Calculated properties

Fe3InCd2 (space group P4/mmm) was studied in PBEsol, where its lowest zone-centre optic mode frequency (negative when imaginary) equals 70.95 cm⁻¹.

α-cristobalite germanium(IV) oxide (space group P4_12_12, #92) was studied in BEEF-vdW, where its lowest zone-centre optic mode frequency (negative when imaginary) equals 65.74 cm⁻¹.

Within PBEsol, anatase (titanium(IV) oxide) (biaxially strained by -3% in the (001) plane, cell otherwise fixed) is found to have a lowest zone-centre optic mode frequency (negative when imaginary) of 106.0 cm⁻¹, an orientationally averaged electronic relative permittivity εr,∞ of 6.575, a directionally averaged long-wavelength refractive index of 2.564 and a ne − no of -0.150. Measurements on unstrained TiO2 (anatase, I41/amd) find an electronic permittivity of 6.25 (at 600 nm), a refractive index of 2.5 (visible light, approximate average value) and a size of the birefringence of 0.073 (at 589 nm, uniaxial negative).

Within PBEsol, tetragonal Pd7Mo (space group I4/mmm, #139) is found to have a lowest zone-centre optic mode frequency (negative when imaginary) of 109.7 cm⁻¹.

Within SevenNet-l3i5 (machine-learned potential), hexagonal SrBa2Br6 (space group P-62m, #189) is found to have a lowest zone-centre optic mode frequency (negative when imaginary) of 39.19 cm⁻¹.

tetragonal NiW4Ta5 (space group P4/mmm, #123) was studied in PBEsol, where its lowest zone-centre optic mode frequency (negative when imaginary) equals 40.71 cm⁻¹.

tetragonal Na2CsAsSe4 (space group I-42m, #121) was studied in r2SCAN, where its lowest zone-centre optic mode frequency (negative when imaginary) equals 32.02 cm⁻¹.

rhombohedral Pb5Co2 (space group R-3m, #166) was studied in PBEsol, where its lowest zone-centre optic mode frequency (negative when imaginary) equals 55.00 cm⁻¹.